Calculated properties

calcium magnesium oxide (space group P3121) by rigid-ion Morse (force field) (remark: without LO-TO splitting) -> highest phonon wavenumber at q = 0 (without LO–TO splitting) 657 cm⁻¹